DFT results

With r²SCAN, we obtain for Ag2HgGeTe4 (#82) a density of 6.42 g cm⁻³, a ΔE vs. competing phases of -10 meV per atom and an E_coh of 2.52 eV/atom.
With r²SCAN, we obtain for the barium ruthenium oxide Ba3Ru2O7 (#139) a volume per atom of 14.4 A^3/atom.
With r2SCAN+rVV10, we obtain for the copper sulfide Cu5S4 (#121) a rigidity modulus of 29 GPa and a modulus of elasticity of 80 GPa.
Calculations on Ag3SiS4 (#121) with r²SCAN yield an enthalpy of formation of -0.36 eV/atom.
Calculations on the manganese cobalt copper germanide MnCoCuGe2 (#51) with r²SCAN yield an enthalpy of formation of -0.09 eV/atom.
With r2SCAN+DMFT at 600 K with no U on the anions, paramagnetic, at long wavelengths, we obtain for BiNiO(AsO4) (#2) a static electronic refractive index (DFT+DMFT) of 2.16.
With AMSET without the carriers' screening of phonons (r2SCAN's bands fitted to HSE06's, with spin-orbit coupling), we obtain for Bi2GeTe4 (#166) an electron mobility at 600 K (AMSET) of 112 cm² V⁻¹ s⁻¹, an n-type PF_max at 600 K calculated with AMSET of 18.8 μW/(cm K²), a Seebeck coefficient calculated with AMSET at 600 K and an electron concentration of 10¹⁹ cm⁻³ of -146 μV K⁻¹, a peak n-type ZT at 600 K with an assumed lattice thermal conductivity of 0.43, an electron mobility μ_e at 600 K along the second-highest-mobility axis (AMSET) of 159 cm² V⁻¹ s⁻¹ and an inverse electron lifetime due to polar phonons in the impurity-free crystal at 600 K of 78.1 per ps.
With PBE0, we obtain for sodium orthostannate (Na4SnO4) (#2) an enthalpy of formation of -1.57 eV/atom.
Calculations on NaAlSe2 (I4/mcm) with r²SCAN yield an enthalpy of formation of -1.21 eV/atom.
Calculations on intermetallic Hf4NiIr (#216) with r²SCAN yield a volume per atom of 18.5 A^3/atom.
Calculations on the strontium titanium nitride SrTiN2 (#129) with r²SCAN yield a density of 4.68 g cm⁻³, a ΔE vs. competing phases of -134 meV per atom and an E_coh of 5.62 eV/atom.
Calculations on the tantalum nitride Ta4N5 (#87) with r2SCAN+rVV10 yield a rigidity modulus of 187 GPa and a modulus of elasticity of 468 GPa.
With Meep, on r2SCAN, we obtain for the scandium titanium oxide Sc2Ti6O (#164) a wire grid polarizer contrast ratio at 248 nm of 21.2 dB and a wire-grid transmittance T at λ = 248 nm of 48 %.
With r²SCAN, we obtain for CsAs3O8 (#147) a κ_L along the highest-κ direction at 300 K (r2SCAN, BTE) of 3.16 W/mK.
With r2SCAN+rVV10, we obtain for MgZnS2 (P-4m2) a total (electronic + ionic) dielectric constant of 7.3.
Calculations on a (10-13) slab of alpha-cobalt diiodide with r2SCAN+rVV10 yield a surface formation energy of 0.25 J/m².